1. Sc₄O₅ (1 1 0) surface (space group I4/m, #87), top layer Sc, then O and Sc: DFT (r2SCAN) electron work function 2.98 eV